Simulation summary

- rutile TiO₂ supercell (16 formula units) with 1 Lu substituting for Ti and 1 F for O, lowest-energy config. found, stress = 0, SG Cm, ideal rutile axes, a ≤ b: DFT (PBEsol) (remark: not checked against measurements; the rutile cell can't hold a distortion that may lower it; the cell is polar, so this may be a frozen ferroelectric's response; undoped rutile TiO2 comes out much too soft; includes local shifts around the defects) ionic polarisation using formal charges 5.6 μC/cm²
- rutile cell of 8 TiO₂ formula units with 2 Ti replaced with La and 1 O atom removed, coherent epitaxial (101) film on SnO₂, most stable of the arrangements tested, P1 structure, in the ideal rutile frame: DFT (PBEsol) (remark: not checked against measurements; the rutile cell is probably only metastable; the rutile cell is partly reconstructed; for one orientation of the dopants; the film keeps a shear from its dopants' order; undoped rutile TiO2 comes out much too soft; includes local shifts around the defects) ionic polarisation using formal charges 10.6 μC/cm²
- anatase TiO2 with 1 La for Ti and 1 Sb for Ti in 16 formula units, lowest arrangement found, stress-free, space group P1, the ideal anatase cell's axes a ≤ b: DFT (PBEsol) (remark: not checked against measurements; functionals give different space groups; the cell is polar, so this may be a frozen ferroelectric's response; includes local shifts around the defects) ionic polarisation using formal charges 7.2 μC/cm²
- 8-formula-unit CaTiO₃ perovskite supercell with 1 In substituted for Ti and 1 F for O, most favorable arrangement found, cell and ions relaxed, space group P1, referred to pseudo-cubic axes a ≤ b ≤ c: r2SCAN+rVV10 (remark: not checked against measurements; functionals disagree on how polar it is; the cell is polar, so this may be a frozen ferroelectric's response; includes local shifts around the defects) ionic polarisation using formal charges 6.7 μC/cm²
- Ba-substituted perovskite SrTiO₃ (4 Ba on Sr sites per 8 formula units), one quasi-random cell, (111) film at -2% biaxial strain, space group C2/c, pseudocubic axes a ≤ b ≤ c: DFT-LDA (remark: not checked against measurements; functionals disagree on whether it's polar; for one orientation of the dopants; its symmetry isn't settled; omits the quantum motion that keeps real SrTiO3 non-polar; includes local shifts around the defects) ionic polarisation using formal charges 0.0 μC/cm²
- perovskite compound PbTiO₃, (110) epilayer, in-plane strain ε_∥ = -2%, space group Pm, pseudocubic a ≤ b: r2SCAN+rVV10 (remark: not checked against measurements; the cell is polar, so this may be a frozen ferroelectric's response) ionic polarisation using formal charges 48.6 μC/cm²
- (Er + Ta)-doped rutile TiO₂ (16-f.u. cell, Ti sites substituted with 1 Er and 1 Ta), lowest-energy config. found, stress = 0, SG Cm, ideal rutile axes, a ≤ b: DFT-LDA (remark: not checked against measurements; the rutile cell can't hold a distortion that may lower it; functionals disagree on how polar it is; the cell is polar, so this may be a frozen ferroelectric's response; undoped rutile TiO2 comes out much too soft; includes local shifts around the defects) ionic polarisation using formal charges 2.5 μC/cm²
- perovskite compound KNbO₃, (110)-oriented film under +2% biaxial strain, monoclinic Cm phase, pseudocubic axes with a ≤ b: DFT-LDA (remark: not checked against measurements; functionals give different space groups; the cell is polar, so this may be a frozen ferroelectric's response; one mode may be slightly unstable) ionic polarisation using formal charges 24.9 μC/cm²
- V-doped rutile TiO₂ (4 V on Ti sites and 1 Ti vacancy per 12 formula units), minimum-energy configuration among those examined, no residual stress, sp. gr. P1, rutile parent-cell axes (a ≤ b): DFT (PBEsol) (remark: not checked against measurements; the cell is polar, so this may be a frozen ferroelectric's response; undoped rutile TiO2 comes out much too soft; includes local shifts around the defects) ionic polarisation using formal charges 23.2 μC/cm²